compound	space group	theory	result
Ca2InSi2	Cmmm	r²SCAN	absorption of a small sphere in water (400 to 700 nm) 17 μm²/μm³; absorption of a small sphere in water (700 to 1350 nm) 8.1 μm²/μm³
Y6As2PSe3	C2/m	r²SCAN	band centre from the Fermi level (filled shells, P 3p) -3.50 eV; electrons per atom (filled shells, Se 4p) 4.7; band centre from the Fermi level (filled shells, Se 4p) -4.82 eV
Li5CeTe4	Immm	r2SCAN+rVV10	volume 27.3 Å³/atom
GaTi4N2S	P-6m2	r²SCAN	width of hyperbolic range 0.00 eV; mean interband ε2 from 800 to 2500 nm 33